First-principles data

| Formula | Space group | Functional | Shortest Sc nearest-neighbour distance [Å] | Longest Sc–X distance (X = first-shell neighbor) [Å] |
|---|---|---|---|---|
| Sc5AlN6 | C2/m | PBE | 2.211 | 2.271 |
| YSc2AlN4 | C2, No. 5 | PBEsol | 2.132 | 2.325 |
| YScInN3 | C2/m, No. 12 | r2SCAN | 2.246 | 2.375 |
| Y3Sc2AlN6 | Cm, No. 8 | r2SCAN | 2.186 | 2.422 |
| GaSc2AlB2N6 | Cm, No. 8 | PBE | 2.030 | 2.587 |
| ScNbVMo | Pm, No. 6 | PBE | 2.792 | 3.515 |